Calculated properties

Calculations on the cadmium zinc aluminum selenide Cd$_{3}$Zn$_{7}$Al$_{4}$Se$_{15}$ [P1] with r2SCANh yield a magnetization M of 0.00 μ_B/atom.
With r2SCAN+rVV10, we obtain for the (210) surface plane of CsAgZrTe$_{2}$S [Pnma] a surface energy of 0.44 J m-2.
With DFT-r2SCAN, we obtain for Ti$_{3}$GaGe$_{2}$Sb$_{2}$Te [P$\bar{4}$m2] an E$_{form}$ of -0.48 eV atom⁻¹.
With r2SCAN+rVV10, we obtain for Ac3Pb4 [Cmcm] a bulk modulus B of 51 GPa.
Calculations on the barium tin nitride BaSnN$_{2}$ [P2$_{1}$2$_{1}$2$_{1}$] with r2SCAN+rVV10 yield a magnetization M of 0.00 μ_B/atom.
Calculations on the titanium nitride Ti$_{4}$N$_{5}$ [I4/m] with DFT-r2SCAN yield a Wulff-shape surface energy Σγ_hkl A$_{hkl}$/ΣA_hkl of 1.33 J m-2, a largest {hkl} Wulff area fraction of 52 %, a flatness of the crystal's equilibrium form of 1, an elongation of the equilibrium morphology of 1.02, an equilibrium morphology sphericity of 0.85 and a formation energy at a particle size of 5 nm of -1.606 eV atom⁻¹.
Calculations on orthorhombic ZnSiN2 [Pna21] (ion: Li, by: interstitial, directions: 1) with a search for hops corrected in HSE06 (with a learned potential, which alone relaxed some or all structures) yield a HSE06 diffusion barrier for interstitial lithium along the most favourable path of 1.08 eV.
With DFT-r2SCAN, we obtain for the molybdenum silicide Mo$_{3}$Si$_{4}$ [I4/mmm] (remark: +2.12 eV on another face) a carbon adsorption energy minus oxygen adsorption energy with the r2SCAN meta-GGA functional of 3.14 eV.
Calculations on YIn$_{5}$(BO$_{3}$)$_{6}$ [P$\bar{3}$] with DFT-r2SCAN yield an E$_{form}$ of -2.46 eV atom⁻¹.
Calculations on the magnesium gallium iodide MgGa$_{2}$I$_{8}$ [C2/m] with DFT-HSE06 yield a calculated band-gap energy of 2.78 eV.
With the study of adsorption in BEEF-vdW (on RPBE's structures), we obtain for the (110) surface plane of L21 YAu$_{2}$In a Bayesian error estimate σ for the adsorption energy of hydrogen (BEEF-vdW) of 0.13 eV, a Bayesian error estimate σ for the adsorption energy of sulfur (BEEF-vdW) of 0.24 eV and a BEEF-vdW ensemble uncertainty in the adsorption energy difference between H and S of 0.19 eV.
With DFT-HSE06, we obtain for LiSiB$_{6}$ [Cmce] a K$_{HSE06}$ of 173 GPa, a shear modulus calculated with the HSE06 hybrid functional of 152 GPa and a HSE06 Young's modulus of 352 GPa.
With DFT-HSE06, we obtain for the magnesium thorium nitride Mg$_{4}$ThN$_{4}$ [I4/m] a calculated minimum direct band gap of 2.17 eV and a calculated energy gap including spin-orbit interaction of 1.89 eV.
With DFT-HSE06, we obtain for Ca7Pb2Ge7F48 [R3] a calculated band-gap energy of 4.78 eV.
With DFT-r2SCAN, we obtain for ThZnAsN [R-3m] (elements: metals) a minimum anti-site pair energy of 4.25 eV.
With DFT-HSE06, we obtain for magnesium selenide (MgSe) [Pa$\bar{3}$] a calculated minimum direct band gap of 2.70 eV and a calculated energy gap including spin-orbit interaction of 2.58 eV. In the lab, MgSe (zinc blende, F-43m) shows a band gap of 4.05 eV (300 K). In the lab, MgSe (zincblende, F-43m) shows a band gap of 4.0 eV.